Computed values

## Ru(C<sub>2</sub>H<sub>4</sub>)F<sub>4</sub> adsorbate on Ru(0001)
r2SCAN+rVV10//rev-vdW-DF2 results
remark: the same calculation in rev-vdW-DF2 missed its lab check; some starts fell apart, so it may be short-lived
formation energy ΔE<sub>f</sub> with respect to solid ruthenium and gaseous CH<sub>4</sub>, HF and H<sub>2</sub>: 0.48 eV